Computed values

According to EAM (force field), Ta6PdPt [Pm-3] (ε_[111] = -0.8%, uniaxial) has a strain-induced change in total energy of 0.324 meV/atom and an applied uniaxial stress (σ > 0 for tension) of -0.702 GPa.
According to mBEEF, NiAgCuAl [Pmmm] (+2% biaxial strain in the (001) plane) (remark: doubtful) has a strain-induced change in total energy of 6.470 meV/atom.
At the r2SCAN level, L11 PtCu [R-3m] (+1.6% biaxial strain in the (10-10) plane, other dimensions held) (remark: doubtful) shows a strain-induced change in total energy of 9.825 meV/atom.
According to MEAM (force field), Co5Cu [P2/m] (biaxial ε∥ = -1.5%, (010) plane) has a strain-induced change in total energy of 5.315 meV/atom and a mean in-plane stress σ∥ (positive = tensile) of -5.098 GPa.